monolayer of MoS2, then modified (S replaced by 2 O: 2.9 per nm²), recoil ejection of S from the surface, kick along the outward normal to the S atom, which has 4 S-Mo bonds to the surface and lies 2.17 Å below the highest atom, 1.40 nm² cell at 0 K, one trajectory after a recoil of 7.75 eV by r2SCAN molecular dynamics => kinetic energy of S along the surface normal at t = 8.1 fs 6.43 eV, kinetic energy of S along the surface normal at t = 17.57 fs 4.06 eV, kinetic energy of S along the surface normal at t = 27.66 fs 2.44 eV, kinetic energy of S along the surface normal at t = 43.21 fs 1.58 eV, kinetic energy of S along the surface normal at t = 61.12 fs 1.07 eV, kinetic energy of S along the surface normal at t = 82.12 fs 0.82 eV